According to r²SCAN, GdAuAs$_{2}$ (space group Cmce) has a density of 10.05 g/cm³, an energy above competing phases of 72 meV/atom, a cohesive energy of 4.12 eV/atom and a states at Fermi level of 0.16 per eV per atom.